First-principles data

When CrTe2F [R-3m] is calculated with PET-OMat-S (machine-learned potential), the mean atomic volume is 28.5 Å³ per atom.

When Pt5InAl4 [P4/mmm] is calculated with DFT-PBEsol, the formation energy from the elements is -0.85 eV per atom.

We ran DFT-HSE06 on CrZrNbN3 [I4mm] and found that its calculated E_gap is 0.00 eV.

When Y2AuCd [Fm-3m] is calculated with rev-vdW-DF2, the mean atomic volume is 24.1 Å³ per atom.

We ran PET-OMat-S (machine-learned potential) on La2Ir3CuIn4 [P-4m2] and found that its formation energy from the elements is -0.36 eV per atom.

We ran DFT-PBEsol on Nb5MoMn4 [P4/mmm] and found that its formation energy from the elements is -0.12 eV per atom.

We ran DFT-HSE06 on PtN2 [Pa-3] and found that its electron effective mass is 0.65 mₑ.

We ran DFT-r2SCAN on Ti2Ru4Ni2Al3Si [I4mm] (-1% biaxial strain in the (001) plane) and found that its strain perpendicular to the (001) plane is 0.641 %.